Formula	Space group	Theory	Result
monoclinic BiSb$_5$Se$_9$	Cm	HSE06+D3	average distance from Bi to its 6 nearest neighbors 2.938 Å; average distance from Sb to its 6 nearest neighbors 2.879 Å
orthorhombic BiSc$_8$SbSe$_6$	Cmmm	DFT-PBEsol	average distance from Bi to its 6 nearest neighbors 2.837 Å
monoclinic BiSnAs$_3$S$_7$	Cm	DFT-PBEsol	average distance from Bi to its 6 nearest neighbors 2.839 Å; average distance from As to its 6 nearest neighbors 2.634 Å
Bi2SSeTe	C2/m	r²SCAN+D3(BJ)	average distance from Bi to its 6 nearest neighbors 2.965 Å
monoclinic La$_6$SbBi$_5$	C2/m	DFT-PBEsol	average distance from Bi to its 6 nearest neighbors 3.274 Å
monoclinic BiSbWO$_6$	Cm	DFT-PBEsol	average distance from Bi to its 6 nearest neighbors 2.425 Å; average distance from Sb to its 6 nearest neighbors 2.372 Å
monoclinic BiSr$_4$SbBr$_2$	P2$_1$/m	DFT-HSE06	average distance from Bi to its 6 nearest neighbors 3.281 Å
monoclinic Bi$_5$AsSb$_2$Se$_4$Te$_8$	Pm	HSE06+D3	average distance from Bi to its 6 nearest neighbors 3.074 Å; average distance from As to its 6 nearest neighbors 2.881 Å
monoclinic BiCa$_4$Sb$_3$O$_{14}$	C2/m	DFT-HSE06	average distance from Bi to its 6 nearest neighbors 2.057 Å; average distance from Sb to its 6 nearest neighbors 1.980 Å